{"compound": "tetragonal Ag2BaBr8", "space_group": "I422", "method": "r²SCAN", "remark": "doubtful: it relaxed to a cell whose proportions differ from the given one's by over 8%; without LO-TO splitting", "highest phonon wavenumber at q = 0 (without LO–TO splitting) [cm-1]": 244}
{"compound": "tetragonal AsB2P", "space_group": "P-4m2", "system": "-0.75% biaxial strain in the (100) plane", "method": "HSE", "remark": "without LO-TO splitting", "highest phonon wavenumber at q = 0 (without LO–TO splitting) [cm-1]": 799}